Calculated properties

At the r2SCAN meta-GGA level, EuH2B2O5 (P31m) (remark: the magnetic order is undecided) shows a magnetic moment of 0.70 μ_B/atom.

According to DFT (PBEsol), VCrIr₆ (Fm3̄m, no. 225) has a magnetic moment of 0.17 μ_B/atom.